Calculated properties

formula	system	theory	remark	result
InGaZnO₄ with an amorphous structure	reaction In-O + NH3 → In-NH2 + H-O of one molecule with one In-O bond, lowest found in a search over such bonds	r²SCAN on r²SCAN+rVV10 geometries	barely checked against measurements; a learned potential made the glass; probably about 0.2 eV too low, to judge by coupled cluster on molecules; the search is unsure in glasses with a metal	transition-state energy (relative to the free gas and the empty glass) 1.02 eV
amorphous GeO2	reaction Ge-O + CH3OH → Ge-OCH3 + H-O of one molecule with one Ge-O bond, mean over 3 typical bonds	r²SCAN on r²SCAN+rVV10 geometries	barely checked against measurements; a learned potential made the glass; probably about 0.2 eV too low, to judge by coupled cluster on molecules; at some sites the attacked bond doesn't fully break; at some sites a higher saddle may lie on the way	transition-state energy (relative to the free gas and the empty glass) 1.21 eV
amorphous In2O3	reaction In-O + NH3 → In-NH2 + H-O of one molecule with one In-O bond, at one 2.16 Å bond picked as typical, with the attacked In bonded to 6 O, and the leaving O to 4 In at angles of 100°, 110° and 127° to the bond	rev-vdW-DF2 on r²SCAN+rVV10 geometries	barely checked against measurements; a learned potential made the glass; other bonds change too; probably about 0.2 eV too low, to judge by coupled cluster on molecules; the search is unsure in glasses with a metal	transition-state energy (relative to the free gas and the empty glass) 2.99 eV
Cl-covered Ge(001)-2×1	reaction P(SiH3)3(g) + Cl* → P(SiH3)2* + SiH3Cl(g) (exchange with a surface group; the two bonds swap partners) at a surface Ge atom, 2.56 nm² cell	r²SCAN+rVV10	not checked against measurements	transition-state energy (relative to the separated reactants) 0.28 eV; reverse barrier (from the adsorbed products) 0.68 eV
amorphous GeS2	reaction S-S + H2 → S-H + H-S of one molecule with one S-S bond, mean over 2 typical bonds	rev-vdW-DF2 on r²SCAN+rVV10 geometries	barely checked against measurements; a learned potential made the glass; probably about 0.2 eV too low, to judge by coupled cluster on molecules; many such bonds gave no path; at some sites it includes a lasting rearrangement of the glass	transition-state energy (relative to the free gas and the empty glass) 1.93 eV
Si₃₆O₇₅H₆ model of amorphous SiO₂ with a 1:6 OH-to-Si ratio	reaction Si-OH + H2S → Si-SH + H2O of one molecule with one Si-OH bond, at one 1.61 Å bond picked for a low transition state, with the attacked Si bonded to 4 O, and the leaving O to 1 H and 1 Si at an angle of 119° to the bond	r²SCAN on r²SCAN+rVV10 geometries	barely checked against measurements; the glass is a bond-switching model; probably about 0.2 eV too low, to judge by coupled cluster on molecules; the highest of 2 saddles	transition-state energy (relative to the free gas and the empty glass) 1.54 eV; activation barrier (from the molecule's lowest state beside the bond) 1.73 eV
a-Si:H with C_H = 10 at.% (simulation cell: H₁₂Si₁₀₈)	reaction Si-Si + HCl → Si-Cl + H-Si of one molecule with one Si-Si bond, at one 2.29 Å bond picked as typical, with the attacked Si bonded to 1 H and 3 Si, and the leaving Si to 4 Si at angles of 103°, 113° and 123° to the bond	r²SCAN+rVV10	barely checked against measurements; a learned potential made the glass; some cells of the glass have a lower form; probably about 0.2 eV too low, to judge by coupled cluster on molecules; the attacked bond doesn't fully break	transition-state energy (relative to the free gas and the empty glass) 1.08 eV
porous organosilicate glass (SiCOH) with two methyl groups to three Si (modelled as Si27C18O45H54)	reaction Si-CH3 + CH3OH → Si-OCH3 + CH4 of one molecule with one Si-CH3 bond, lowest found in a search over such bonds	r²SCAN on r²SCAN+rVV10 geometries	barely checked against measurements; the glass is a bond-switching model; probably about 0.2 eV too low, to judge by coupled cluster on molecules	transition-state energy (relative to the free gas and the empty glass) 1.72 eV
Si₂N₂O with an amorphous structure	reaction Si-O + H2S → Si-SH + H-O of one molecule with one Si-O bond, at one 1.64 Å bond picked as typical, with the attacked Si bonded to 1 O and 3 N, and the leaving O to 2 Si at an angle of 133° to the bond	r²SCAN+rVV10	barely checked against measurements; a learned potential made the glass; probably about 0.2 eV too low, to judge by coupled cluster on molecules; the attacked bond doesn't fully break	transition-state energy (relative to the free gas and the empty glass) 3.77 eV
amorphous GeSe2	reaction Ge-Se + HBr → Ge-Br + H-Se of one molecule with one Ge-Se bond, at one 2.65 Å bond picked as typical, with the attacked Ge bonded to 3 Se, and the leaving Se to 3 Ge at angles of 97° and 105° to the bond	r²SCAN on r²SCAN+rVV10 geometries	barely checked against measurements; a learned potential made the glass; probably about 0.2 eV too low, to judge by coupled cluster on molecules; the attacked bond doesn't fully break	transition-state energy (relative to the free gas and the empty glass) 1.35 eV; activation barrier (from the molecule's lowest state beside the bond) 0.97 eV
Nb₂O₅ with an amorphous structure	reaction Nb-O + CH3OH → Nb-OCH3 + H-O of one molecule with one Nb-O bond, lowest found in a search over such bonds	r²SCAN on r²SCAN+rVV10 geometries	barely checked against measurements; a learned potential made the glass; probably about 0.2 eV too low, to judge by coupled cluster on molecules; the search is unsure in glasses with a metal; the attacked bond doesn't fully break	transition-state energy (relative to the free gas and the empty glass) 0.00 eV
As₂Se₃ with an amorphous structure	reaction As-As + HCl → As-Cl + H-As of one molecule with one As-As bond, at one 2.55 Å bond picked for a low transition state, with the attacked As bonded to 2 Se and 1 As, and the leaving As to 1 Se and 2 As at angles of 85° and 101° to the bond	rev-vdW-DF2 on r²SCAN+rVV10 geometries	barely checked against measurements; a learned potential made the glass; probably about 0.2 eV too low, to judge by coupled cluster on molecules; the highest of 2 saddles; a higher saddle may lie on the way	transition-state energy (relative to the free gas and the empty glass) 0.40 eV; activation barrier (from the molecule's lowest state beside the bond) 0.88 eV
amorphous SiOCN with 11 at.% H (Si₄₀O₄₀N₁₈C₁₀H₁₄ model)	reaction Si-N + CH3OH → Si-OCH3 + H-N of one molecule with one Si-N bond, at one 1.72 Å bond picked as typical, with the attacked Si bonded to 2 O and 2 N, and the leaving N to 3 Si at angles of 122° and 127° to the bond	PBE0-D3(BJ) on r²SCAN+rVV10 geometries	barely checked against measurements; the glass is a bond-switching model; other bonds change too; probably about 0.2 eV too low, to judge by coupled cluster on molecules; the attacked bond doesn't fully break	transition-state energy (relative to the free gas and the empty glass) 2.42 eV; activation barrier (from the molecule's lowest state beside the bond) 2.60 eV
hydroxylated monoclinic HfO₂(-111) with 2.3 singly coordinated (terminal) OH, 2.3 bridging OH and 2.3 H₂O per nm²	reaction O-H* + GaMe3 → O-GaMe2* + CH4 (first ligand exchange), 1.31 nm² cell	HSE06-D3(BJ)//r²SCAN+rVV10	r2SCAN+rVV10 missed its lab check on barriers	transition-state energy (relative to the separated reactants) -0.38 eV; reverse barrier (from the adsorbed products) 2.01 eV
GeSe with an amorphous structure	reaction Ge-Se + HF → Ge-F + H-Se of one molecule with one Ge-Se bond, at one 2.37 Å bond picked as typical, with the attacked Ge bonded to 2 Se and 2 Ge, and the leaving Se to 2 Ge at an angle of 107° to the bond	rev-vdW-DF2 on r²SCAN+rVV10 geometries	barely checked against measurements; a learned potential made the glass; probably about 0.2 eV too low, to judge by coupled cluster on molecules	transition-state energy (relative to the free gas and the empty glass) 1.14 eV
HfSiO₄ with an amorphous structure	reaction Hf-O + H2S → Hf-SH + H-O of one molecule with one Hf-O bond, at one 2 Å bond picked for a low transition state, with the attacked Hf bonded to 6 O, and the leaving O to 1 Si and 1 Hf at an angle of 164° to the bond	rev-vdW-DF2 on r²SCAN+rVV10 geometries	barely checked against measurements; a learned potential made the glass; other bonds change too; probably about 0.2 eV too low, to judge by coupled cluster on molecules; the search is unsure in glasses with a metal; the attacked bond doesn't fully break; a higher saddle may lie on the way	transition-state energy (relative to the free gas and the empty glass) -0.13 eV; activation barrier (from the molecule's lowest state beside the bond) 0.72 eV
α-cristobalite SiO₂(101) with a single-silanol density of 4.9 × 10^14 cm⁻²	etch step (*O)3Si(OH) + HF(g) + NH3(g) → (*O)2SiF(OH) + *OH + NH3(g) (HF breaking the Si-O back bond, with NH3 as the proton's relay), 1.63 nm² cell	r²SCAN+rVV10	this method missed its lab check on barriers; a barrierless path may exist; a higher saddle may lie on the way; the saddle covers only a later part of the step	transition-state energy (relative to the separated reactants) -0.72 eV
organosilicate glass (SiCOH) with 25% of its bridges as Si-CH₂-Si (Si₃₂C₁₆O₄₈H₃₂ model)	reaction Si-C + HBr → Si-Br + H-C of one molecule with one Si-C bond, at one 1.84 Å bond picked as typical, with the attacked Si bonded to 3 O and 1 C, and the leaving C to 2 H and 2 Si at angles of 110°, 110° and 110° to the bond	PBE0-D3(BJ) on r²SCAN+rVV10 geometries	barely checked against measurements; the glass is a bond-switching model; probably about 0.2 eV too low, to judge by coupled cluster on molecules	transition-state energy (relative to the free gas and the empty glass) 1.78 eV; activation barrier (from the molecule's lowest state beside the bond) 2.33 eV
Si₄O₅N₂ with an amorphous structure	reaction Si-O + HCl → Si-Cl + H-O of one molecule with one Si-O bond, at one 1.64 Å bond picked for a low transition state and for a low product, with the attacked Si bonded to 3 O and 1 N, and the leaving O to 2 Si at an angle of 94° to the bond	PBE0-D3(BJ) on r²SCAN+rVV10 geometries	barely checked against measurements; a learned potential made the glass; probably about 0.2 eV too low, to judge by coupled cluster on molecules	transition-state energy (relative to the free gas and the empty glass) 0.08 eV; activation barrier (from the molecule's lowest state beside the bond) 0.55 eV
a-SiC:H with 42 at.% H (modeled as Si₄₀C₄₄H₆₀)	reaction Si-C + CH3OH → Si-OCH3 + H-C of one molecule with one Si-C bond, at one 1.89 Å bond picked as typical, with the attacked Si bonded to 4 C, and the leaving C to 2 H and 2 Si at angles of 105°, 107° and 115° to the bond	PBE0-D3(BJ) on r²SCAN+rVV10 geometries	barely checked against measurements; the glass is a bond-switching model; probably about 0.2 eV too low, to judge by coupled cluster on molecules; the highest of 2 saddles; a higher saddle may lie on the way	transition-state energy (relative to the free gas and the empty glass) 3.37 eV; activation barrier (from the molecule's lowest state beside the bond) 3.28 eV
Si₄₂C₁₀O₆₄ model of amorphous silicon oxycarbide containing 9 at.% carbon and no hydrogen	reaction Si-C + H2S → Si-SH + H-C of one molecule with one Si-C bond, at one 1.94 Å bond picked for a low transition state, with the attacked Si bonded to 3 O and 1 C, and the leaving C to 4 Si at angles of 106°, 110° and 114° to the bond	rev-vdW-DF2 on r²SCAN+rVV10 geometries	barely checked against measurements; the glass is a bond-switching model; probably about 0.2 eV too low, to judge by coupled cluster on molecules	transition-state energy (relative to the free gas and the empty glass) 1.79 eV; activation barrier (from the molecule's lowest state beside the bond) 2.28 eV
dimer-reconstructed Si(100)-(2×1) surface with each dimer atom capped by one Cl	etch step (*Ge)2(*GeCl)SiCl + Cl(g) → (*Ge)(*GeCl)SiCl2 + *Ge• (Cl• breaking the Si-Ge back bond, from the Si side; Ge in place of three of the site's Si neighbours), 1.18 nm² cell	rev-vdW-DF2//r²SCAN+rVV10	r2SCAN+rVV10 missed its lab check on barriers; its electronic state is in doubt; semilocal DFT tends to lower or remove radicals' barriers; the saddle covers only part of the step; the saddle may be that of another motion; without the halogen atom's spin-orbit coupling	transition-state energy (relative to the separated reactants) -1.29 eV
SnO₂ with an amorphous structure	reaction Sn-O + NH3 → Sn-NH2 + H-O of one molecule with one Sn-O bond, at one 2.04 Å bond picked for a low product, with the attacked Sn bonded to 6 O, and the leaving O to 2 Sn at an angle of 141° to the bond	r²SCAN+rVV10	barely checked against measurements; a learned potential made the glass; other bonds change too; probably about 0.2 eV too low, to judge by coupled cluster on molecules; the search is unsure in glasses with a metal	transition-state energy (relative to the free gas and the empty glass) 0.34 eV; activation barrier (from the molecule's lowest state beside the bond) 0.14 eV
2×2 Al adatom structure of clean AlN(0001)	reaction N2H4(g) → NH2* + NH2* (dissociative adsorption; NH2 goes to the Al adatom and NH2 to the Al rest atom) at an adatom and the nearest rest atom (bare Al and bare Al), 1.00 nm² cell	r²SCAN+rVV10	this method missed its lab check on barriers	transition-state energy (relative to the separated reactants) -1.43 eV; reverse barrier 3.61 eV